Task: estimate the PET-OMAD-S (machine-learned potential) result for CdMgZn3O5 [P1] (-2.4% uniaxial strain along [010]).
Answer: E_strain 2.098 meV/atom and applied uniaxial stress (σ > 0 for tension) -2.123 GPa

Task: estimate the r2SCAN+rVV10 result for PbGe3Se6 [Pm] (+6.75% shear strain between [100] and [010]) (remark: doubtful).
Answer: E_strain 8.331 meV/atom